First-principles data

Sc(OH)F₂ in Pmc2₁ | r2SCAN | E_form: -3.23 eV per atom
bismuth iron oxide BiFeO₃ in P2/c | r2SCAN | E_form: -1.45 eV per atom
barium lutetium niobium oxide Ba₂LuNbO₆ in R3̄ | HSE06 | E_form: -3.21 eV per atom
cesium rubidium vanadium chloride Cs₂RbVCl₆ in P1̄ | r2SCAN+U | E_form: -2.00 eV per atom
potassium molybdenum chloride K₃Mo₂Cl₉ in P6₃/m | r2SCAN+U+rVV10 | E_form: -1.73 eV per atom
sodium beryllium arsenide NaBeAs in Pnma | HSEsol | E_form: -0.40 eV per atom
Sr(N3)Br in P21/m | HSE06 | E_form: -0.75 eV per atom
lithium gold sulfide LiAuS in Cmcm | r2SCAN+rVV10 | E_form: -0.72 eV per atom
PbBPO5 in P3121 | HSE06 | E_form: -2.19 eV per atom
La₂SBr₂ in R3̄m | r2SCAN+rVV10 | E_form: -2.26 eV per atom
rubidium potassium oxide RbKO in F4̄3m | r2SCAN+rVV10 | E_form: -1.16 eV per atom
barium lanthanum arsenide Ba₅La₃As₆ in R3 | r2SCAN | E_form: -1.46 eV per atom
Cs₄PtCN₂ in C2/m | r2SCAN | E_form: -0.37 eV per atom
potassium sodium chromium fluoride K₂NaCrF₆ in P4/mmm | r2SCAN+U | E_form: -2.98 eV per atom
Li2MnFeO4 in C2/c | PBE+U | E_form: -1.98 eV per atom
ZrGeTe in P4/nmm | r2SCAN+rVV10 | E_form: -0.92 eV per atom
Cu₄AsTe₃ in Fmm2 | r2SCAN | E_form: 0.00 eV per atom
Bi₃O₃SF in I4mm | r2SCAN+rVV10 | E_form: -1.37 eV per atom
manganese niobium sulfide MnNb₂S₄ in Pnnm | HSE06+D3 | E_form: -1.35 eV per atom
sodium copper arsenide Na₂CuAs in Cmcm | r2SCAN+rVV10 | E_form: -0.45 eV per atom
MgTiN2 in P2/c | PBE | E_form: -1.31 eV per atom
Ba₂I₂O₃ in P3̄m1 | r2SCAN+rVV10 | E_form: -2.04 eV per atom
RbPaSe3 in Pnma | r2SCAN+rVV10 | E_form: -1.59 eV per atom
CaCdB₂O₅ in P2₁/c | r2SCANh | E_form: -2.58 eV per atom